We ran r2SCAN molecular dynamics on the recoil ejection of H2O from the surface of reconstructed amorphous SiO2 with free OH, plus 2.8 HCl per nm² (1.018 eV recoil of H2O as a whole along the outward surface normal, no covalent bonds to the surface, O 0.83 Å below the highest atom, 1.45 nm² cell, 0 K, single trajectory) (remark: may be off, as the trajectory didn't conserve energy well; a learned potential made the glass) and found that its strongest force attracting the H2O species back towards the surface is 0.38 eV/Å, its Δz of H2O at F_max is 0.29 Å, its polar emission angle of H2O on clearing the surface is 29 °, its E_∥ of H2O as it clears the surface is 0.09 eV, its KE_rot + KE_vib of H2O as it clears the surface is 0.01 eV and its E_k(slab) when the H2O gets clear of the surface is 0.04 eV.